Crystal, Symmetry, System, Theory, Density of states within about 0.4 eV of the Fermi energy [states/eV per atom]
TiSn₃S₄Te₄, C2, "vanadium substitutional on Sn (next to 2 S and 4 Te), 1-in-6 replacement", GGA-PBEsol, 0.430